Computed values

formula, symmetry, case, theory, remark, result
Ru, P63/mmc, "randomly placed Ti atoms on Ru sites, 3.1 per 100 lattice sites", r²SCAN on PBEsol geometries, -, approximate relative contribution of ruthenium to the PDOS at EF 98 %; approximate relative contribution of titanium to the PDOS at EF 2 %
otherwise H-saturated Ge(110), -, "reaction GeCl3* + H* → GeCl2* + HCl(g) (elimination from an adsorbed fragment; the group's Cl leaves with the other site's H) at two bonded surface atoms (Ge-GeCl3 and Ge-H), lateral cell area of 1.36 nm²", rev-vdW-DF2//r²SCAN+rVV10, not checked against measurements, "activation barrier 1.46 eV; Eb,rev referenced to the adsorbed products 0.03 eV; overall energy barrier including desorption (largest rise from any state to a later one) 1.63 eV"
reactant complex of the gas-phase protolysis MoH2(EtCp)2 + HCl → MoH2(EtCp)Cl + EtCpH, -, singlet; EtCpH: 1-ethylcyclopentadiene, PBE0-D3(BJ)//ωB97X-D3(BJ), not checked against measurements, ΔH_298 with respect to the isolated reactants -40.9 kJ/mol
In-Ga-O in the amorphous phase (In:Ga at. ratio 1:5), -, "O atom (bonded to 3 Ga; 3.91 Å from the defect) at an O vacancy holding one H (charge +1; as H on metal; the missing O was bonded to 3 Ga; nearest metals Ga at 1.9 Å, Ga at 2.2 Å, Ga at 2.5 Å, Ga at 3.4 Å and Ga at 3.4 Å)", DFT-r2SCAN, "not checked against measurements; a learned potential made the glass; includes a lasting rearrangement of the glass; without the cell's charged background, about 0.2 eV higher per unit of positive charge; with the core hole its sign may differ", "O 1s binding energy shift in the initial-state approximation, relative to the O mean in the pristine film -0.27 eV; initial-state O 1s core-level shift (CLS) from the same atom's binding energy in the pristine structure -0.02 eV"
CH3N(C)CHCH(O)N(CH2)CH3 adsorbed on Co(0001), -, -, r²SCAN+rVV10//rev-vdW-DF2, the same calculation in rev-vdW-DF2 missed its lab check, "E_f (vs. CH₄(g), NH₃(g), H₂O(g), H₂(g)) 8.15 eV"
V_O near the a-SiO₂/β-Ga₂O₃(2̄01) interface, -, "3.8 Å into the β-Ga₂O₃ layer from interface 2, site with 3 gallium neighbours", DFT-HSE06, one site in one model; this method missed its lab check; includes rebonding, ΔQ (+2/0) 12.2 amu^½ Å
amorphous In-Ga-Zn oxide (In:Ga:Zn = 1:4:1), -, "Ga atom (bonded to 5 O; 2.92 Å from the defect) at interstitial H (charge -1; as a hydroxyl; nearest metals Ga at 2.3 Å, Ga at 2.5 Å, Ga at 2.5 Å, Ga at 2.9 Å and In at 3.3 Å)", DFT-r2SCAN, "not checked against measurements; a learned potential made the glass; metals trap two of the electrons, and in HSE06 such forms are almost never as stable as charge +1; includes a lasting rearrangement of the glass; without the cell's charged background, about 0.2 eV higher per unit of positive charge; with the core hole its sign may differ", "Ga 1s binding energy shift in the initial-state approximation, relative to the Ga mean in the pristine film 0.00 eV; initial-state Ga 1s core-level shift (CLS) from the same atom's binding energy in the pristine structure 0.13 eV"
protonolysis reaction SnCl₂I₂(g) + HI(g) → SnClI₃(g) + HCl(g), -, -, CCSD(T)//ωB97X-D3(BJ), -, ΔrH(298 K) -24.2 kJ/mol
"GaN(101̄0) with one OH on each top Ga and one H on each top N, after adsorption of 6.1 HF per nm²", -, A = 0.99 nm² per surface cell, r²SCAN+rVV10, "a rebuilt layer, which a real surface needn't reach; from a provisional projection", "mean F-Ga ICOHP for added F bonded to 1 Ga -6.00 eV; mean ICOBI per F–Ga bond, added F with 1 Ga neighbours 0.53"
clean monoclinic ZrO₂(1̄11), -, "ordered monolayer of the carboxylic acid C12H24O2 (R-COOH → RCOO* + H*, R = undecyl, H* on a surface anion), packing density 4.51 molecules/nm², 2 per supercell", optB88-vdW on rev-vdW-DF2 geometries, this kind of calculation missed its lab check; such changes were mostly too negative, "surface-dipole contribution to the work function change on coating (vacuum-level step, no band bending) -1.24 eV"
hexagonal Ti, P6₃/mmc, "freestanding NW (wire axis ∥ [0001], D = 0.44 nm), 4 atoms per unit cell, T = 300 K, transport along the wire axis", RPBE on rescaled r²SCAN geometries, not checked against measurements; a lower magnetic state may have been missed; another spin state competes, Sharvin conductance 1.47 G₀; ballistic conductance per unit cross-sectional area 0.748 ×10¹⁵ S/m²; ballistic conductance per unit area normalised by its bulk value 1.08; fraction of bulk conductivity at the same constant scattering time 1.31; relative contribution of the majority spin channel to the total ballistic conductance 68 %
tetragonal TiAl, P4/mmm, "interstitial He, another low-energy site, He with 2 Ti and 2 Al neighbors, 1.57 Å from the nearest ideal Ti lattice position", PBEsol on rescaled r²SCAN geometries, "not checked against measurements; run without spin, though r2SCAN would give the crystal moments", energy relative to the most stable r2SCAN site (He with 1 Ti and 4 Al neighbors) excluding zero-point energy 0.05 eV